Simulation summary

Formula & Space group & Method & Lowest optical phonon at the zone centre (negative if imaginary) [cm⁻¹] \\
\hline
monoclinic CoBa3O6 & C2/m, no. 12 & GGA-PBEsol & 86.01 \\